amorphous HfO2 with 6.7 OH per nm², surface Hf atom (bonded to 6 O, and to O of the adsorbate; 3.0 Å below the adsorbate-free surface's top heavy atom) beside intact adsorbed MeOH, coverage 0.84 per nm² | HSE06 ΔSCF on r2SCAN+rVV10 geometries (remark: its lab check passed, but had no case like this; one small patch, and a learned potential made the glass; its calibration, in a metal, may not carry over; less sure for a transition metal in a compound) | Hf 4f7/2 binding energy (referenced to the vacuum level of the adsorbate-free surface, calibrated to one measured line): 20.93 eV
silanol-terminated SiO2 (α-cristobalite, (101) face) with 4.9 single ≡Si–OH sites per nm², Hf atom (in H3HfO3; bonded to 3 O, and to 2 O of the surface) of the adsorbed product of the step O-HfCl(OH)2* + H2O → O-Hf(OH)3* + HCl (earlier: HfCl4 binds at O-H and loses Cl as HCl, then H2O replaces the grafted group's Cl with OH, releasing HCl (twice)), θ = 0.61 nm⁻² | PBEsol ΔSCF on r2SCAN+rVV10 geometries (remark: its lab check passed, but had no case like this; its calibration, in a metal, may not carry over; the product may have lower forms; less sure for a transition metal in a compound) | Hf 4f7/2 binding energy (referenced to the vacuum level of the adsorbate-free surface, calibrated to one measured line): 22.52 eV